DFT results

Compound & Space group & Method & Volume per atom [Å³ per atom] \\
\hline
Ba₄AuZn & P4/mmm & rVV10 & 41.8 \\